DFT results

Task: estimate the DFT-r2SCAN result for Bi₄Ge₃O₁₂ [No. 220].
Answer: magnetic moment 0.00 μB per atom

Q: What does DFT-r2SCAN give for Na₂SrZn [No. 99]?
A: The magnetic moment is 0.00 μB per atom.